DD-r2SCANH with spin-orbit coupling predicts that gamma-Zn$_3$(PO$_4$)$_2$ has a calculated band gap of 7.79 eV. Measurements on CuAlS2 (I-42d) find a band gap of 3.49 eV (chalcopyrite, 300 K, direct, electroreflectance). DD-r2SCANH with spin-orbit coupling gives chalcopyrite CuAlS$_2$ a calculated band gap of 3.44 eV.